Calculated properties

compound & space group & system & functional & remark & ionization potential [eV] \\
\hline
tetragonal Zr$_{2}$TiO$_{6}$ & P4$_{2}$/mnm & (100) slab, 4.8 Å thick & r2SCAN+D3(BJ)-ATM & - & 8.02 \\
Pt$_{3}$SeS$_{5}$ & - & Sb$_{Pt}$ (next to 6 S) in a sheet, 1 out of 9 & DFT-r2SCAN & doubtful & 4.72 \\
BeTlSbCl6 & P3 & sheet, 2 layers & rev-vdW-DF2 & doubtful & 4.40 \\
PtSnSe & - & (100) film, about 9 Å thick, with Si for the outermost Sn & DFT-PBEsol & - & 4.90 \\
tetragonal Al$_{2}$BP$_{2}$As & I-4m2 & (100) slab, 7.3 Å thick & DFT-PBEsol & - & 4.85 \\
orthorhombic BaMo$_{2}$F$_{8}$ & Immm & (010) slab, 12.5 Å thick & DFT-HSE06 & not the ground state & 6.38 \\
InAlSbAs & P3m1 & (11-20) surface, 17.3 Å film & HISS & - & 5.43 \\
monoclinic In$_{2}$Te$_{3}$ & C2/m & sheet, 2 monolayers & optPBE-vdW & - & 5.03 \\
FeMoO4Cl & P4/nmm & sheet, 2 layers & optB88-vdW & not the ground state & 7.70 \\
monoclinic AuTlBr$_{4}$ & C2/m & sheet, 3 monolayers & rVV10 & - & 6.78 \\
tetragonal Cs$_{2}$PbCl$_{2}$Br$_{2}$ & I4/mmm & (100) slab, 5.6 Å thick & DFT (LDA) & - & 5.68 \\
ordered ScAsS$_{0.5}$Te$_{2.5}$ & - & sheet & DFT-r2SCAN & doubtful & 4.99 \\
trigonal CsCdTlCl$_{6}$ & P312 & (11-20) slab, 6.8 Å thick & DFT-PBEsol & - & 7.37 \\
InNbO4 & C2/m & (001) surface, 13.3 Å film & DFT-HSE06 & - & 9.34 \\
GdCrO$_{4}$ zircon & - & (110) slab, 5.1 Å thick & DFT-r2SCAN & - & 5.33 \\
tetragonal MgAl$_{2}$GeN$_{4}$ & I-42m & (100) slab, 11.3 Å thick & DFT (LDA) & - & 6.20 \\